Computed values

[HSE06+D3] trigonal Cd5Zr2S4Cl10 in P-3m1: atomic volume = 23.5 Å^3/atom
[r²SCAN] tetragonal TiTa4C5 in I4/m: α_sol (flat surface) = 37 %, plasmonic figure of merit −ε′/ε″ at 633 nm = 0.54, reflectance at 633 nm = 54 %, difference in reflectivity between polarization directions at a wavelength of 633 nm = 1 points, principal plasma energy ratio ħω_p,mid/ħω_p,max = 0.93, daylight transmittance at a film thickness of 10 nm = 49 %
[r²SCAN] tetragonal CaPt2Zn2 in I4/mmm: r2SCAN electron-phonon resistivity at 300 K in the lowest-resistivity direction = 8.24 micro-ohm cm, resistivity anisotropy ρ_max/ρ_min (r2SCAN) = 1.62, phonon contribution to the resistivity at 77 K (Ziman formula, r2SCAN meta-GGA) = 2.26 micro-ohm cm, phonon-limited temperature coefficient of resistivity α (r2SCAN, 300 K) = 0.347 % per K, r2SCAN Drude scattering time τ at 300 K = 14.6 fs, intraband plasma energy at the r2SCAN level = 5.50 eV
[HSE] tetragonal zinc titanium nitride (ZnTiN2) in I-42d: calculated minimum direct energy gap = 3.70 eV
[GGA-PBE] trigonal PbSnTa2S4 in P-3m1: atomic volume = 21.8 Å^3/atom
[r²SCAN] HgPd2Te3 in P-3m1: intraband plasma energy at the r2SCAN level = 2.49 eV, r2SCAN square-wire resistivity ρ (w = 8 nm, T = 300 K) = 109.8 micro-ohm cm, phonon-limited electrical resistivity at 77 K from the Ziman formula = 14.27 micro-ohm cm, phonon-limited temperature coefficient of resistivity α (r2SCAN, 300 K) = 0.342 % per K, r2SCAN Drude scattering time τ at 300 K = 12.1 fs, resistivity anisotropy ρ_max/ρ_min (r2SCAN) = 1.1
[r²SCAN+rVV10] cubic La3NiCl3 in Pm-3m: largest site-resolved magnetic moment = 0.28 μ_B, magnetic polarization J = 0.00 T, absolute spin polarisation at the Fermi level = 0.0 %, energy of the lowest non-ferromagnetic order relative to the ferromagnetic state = -20.8 meV per magnetic atom
[r²SCAN] orthorhombic Li4HgP2 in Pmn21: enthalpy of formation = -0.60 eV per atom
[r²SCAN+rVV10] rhombohedral Rb3Au3P2 in R-3m: enthalpy of formation = -0.55 eV per atom
[r²SCAN] KAlTe2 in I4/mcm: atomic volume = 32.7 Å^3/atom
[HSE] trigonal Sr19V12O49 in P3: calculated minimum direct energy gap = 3.26 eV
[Boltzmann equation in r²SCAN] orthorhombic SrBiO2I in Cmcm, temperature: 300: average lattice thermal conductivity at 300 K (r2SCAN) = 3.23 W m-1 K-1, smallest eigenvalue of the κL tensor at 300 K (r2SCAN-BTE) = 1.06 W m-1 K-1, ratio of maximum to minimum directional lattice thermal conductivity at 300 K from the Boltzmann transport equation with the r2SCAN functional = 4.85, r2SCAN Boltzmann-equation mean phonon linewidth relative to frequency at 300 K = 2.2 %, fractional contribution of intermode tunnelling to κph at T = 300 K from the phonon Boltzmann equation in r2SCAN = 4 %